With r²SCAN, we obtain for interstitial H next to interstitial H in ZnTe (space group F-43m) (charge 0, nearly D2d symmetry, atom: the other of the defect's two H, with 1 H as neighbours) an on-site force constant along the stiffest axis (all other atoms fixed) of 33.7 eV/Å², an intermediate principal value of the onsite force-constant tensor Φ$_{ii}$ (all other atoms clamped) of 0.87 eV/Å², a minimum principal value of the onsite force-constant tensor Φ$_{ii}$ (all other atoms clamped) of 0.48 eV/Å² and an E$_{ZP}$(H) − E$_{ZP}$(D) in the harmonic approximation of 55 meV.
Calculations on Si on Hf's site next to Sr on Hf's site in HfO2 (space group Pca21) (charge -2, C1 symmetry, atom: the defect's Si, with 4 O as neighbours) with r²SCAN yield an on-site force constant along the stiffest axis (all other atoms fixed) of 40.1 eV/Å², an intermediate principal value of the onsite force-constant tensor Φ$_{ii}$ (all other atoms clamped) of 33.3 eV/Å² and a minimum principal value of the onsite force-constant tensor Φ$_{ii}$ (all other atoms clamped) of 28.6 eV/Å².
Calculations on a complex of a substitutional sulfur atom and a substitutional sulfur atom in cubic diamond (C) (charge 0, C2h but nearly D3d symmetry, atom: the other of the defect's two S, with 1 S and 3 C as neighbours) with r²SCAN yield an on-site force constant along the stiffest axis (all other atoms fixed) of 119.9 eV/Å², an intermediate principal value of the onsite force-constant tensor Φ$_{ii}$ (all other atoms clamped) of 28.7 eV/Å² and a minimum principal value of the onsite force-constant tensor Φ$_{ii}$ (all other atoms clamped) of 26.3 eV/Å².
Calculations on Mg on Al's site next to N on O's site in rhombohedral LaAlO3 (space group R-3c) (charge +2, C1 symmetry, atom: the defect's N, with 2 O, 1 Al and 2 La as neighbours) with r²SCAN yield an on-site force constant along the stiffest axis (all other atoms fixed) of 27.2 eV/Å², an intermediate principal value of the onsite force-constant tensor Φ$_{ii}$ (all other atoms clamped) of 20.7 eV/Å² and a minimum principal value of the onsite force-constant tensor Φ$_{ii}$ (all other atoms clamped) of 14.2 eV/Å².
With r²SCAN, we obtain for a complex of a boron-on-silicon substitution and a titanium-on-hafnium substitution in HfSiO$_{4}$ (space group I4$_{1}$/amd) (charge -1, C2v symmetry, atom: the defect's B, with 4 O as neighbours) an on-site force constant along the stiffest axis (all other atoms fixed) of 26.8 eV/Å², an intermediate principal value of the onsite force-constant tensor Φ$_{ii}$ (all other atoms clamped) of 24.2 eV/Å² and a minimum principal value of the onsite force-constant tensor Φ$_{ii}$ (all other atoms clamped) of 19.5 eV/Å².
Calculations on a sodium-on-gallium substitution in GaN (gallium nitride) (charge -2, C3v symmetry, atom: the defect's Na, with 4 N as neighbours) with r²SCAN yield an on-site force constant along the stiffest axis (all other atoms fixed) of 9.22 eV/Å², an intermediate principal value of the onsite force-constant tensor Φ$_{ii}$ (all other atoms clamped) of 9.05 eV/Å² and a minimum principal value of the onsite force-constant tensor Φ$_{ii}$ (all other atoms clamped) of 8.07 eV/Å².
Calculations on a complex of a boron-on-carbon substitution and fluorine at an interstitial site in 4H-SiC (4H polytype, charge +4, Cs symmetry, atom: the defect's B, with 3 C and 3 Si as neighbours) with r²SCAN yield an on-site force constant along the stiffest axis (all other atoms fixed) of 13.8 eV/Å², an intermediate principal value of the onsite force-constant tensor Φ$_{ii}$ (all other atoms clamped) of 11.7 eV/Å² and a minimum principal value of the onsite force-constant tensor Φ$_{ii}$ (all other atoms clamped) of 8.72 eV/Å².
With r²SCAN, we obtain for a complex of a tellurium-on-arsenic substitution and hydrogen at an interstitial site in GaAs (gallium arsenide) (charge 0, C3v symmetry, atom: the defect's H, with 1 Ga as neighbours) an on-site force constant along the stiffest axis (all other atoms fixed) of 10.7 eV/Å², an intermediate principal value of the onsite force-constant tensor Φ$_{ii}$ (all other atoms clamped) of 2.05 eV/Å², a minimum principal value of the onsite force-constant tensor Φ$_{ii}$ (all other atoms clamped) of 2.04 eV/Å² and an E$_{ZP}$(H) − E$_{ZP}$(D) in the harmonic approximation of 57 meV.